Simulation summary

Si2H6 on an amorphous SiO2 film surface with [OH] = 4.1 nm⁻², coverage 0.69 per nm², intact | HSE06-D3//r2SCAN+rVV10 (remark: the same calculation in r2SCAN+rVV10 missed its lab check; one small patch, and a learned potential made the glass; the surface is metastable, as it has a lower form) | adsorption energy (negative if bound) -0.66 eV